Computed values

| compound | symmetry | system | method | N(E) within ~0.4 eV of EF [states/eV per atom] |
|---|---|---|---|---|
| V2Pd3 | I4/mmm | Ni substituting for Pd (next to 4 Pd and 8 V), 1 in 15 | HSEsol | 0.677 |